DFT results

Crystal, Space group, Functional, Total magnetic moment per atom [Bohr magnetons per atom]
Cs2CaSe2, Ibam, r2SCAN+rVV10, 0.00
NpCo2Ge2, I4/mmm, r2SCAN, 0.00
Sr5Nb4O15, P-3m1, HSE06, 0.00
InPt4La, No. 216, r2SCAN, 0.00
Al2La2Ge3, No. 166, r2SCAN, 0.00
MnB2O4, P21/c, r2SCAN+U, 0.00
Sn2Ag2Ba, No. 139, r2SCAN, 0.00
Mn2BaP2, No. 139, r2SCAN, 0.00
Zr6AgIn, I-4m2, r2SCAN, 0.00
Bi3Ga4As, No. 215, r2SCAN+rVV10, 0.00
MgMoN2, P63/mmc, r2SCAN, 0.00
Mg3RuO6, R-3, r2SCAN, 0.20
HfSb, No. 63, vdW-DF3-opt2, 0.00
CuRbO, No. 139, r2SCAN+U+rVV10, 0.00
Co23Zr6, No. 225, r2SCAN, 1.15
InCd2AgSe4, No. 31, r2SCAN+rVV10, 0.00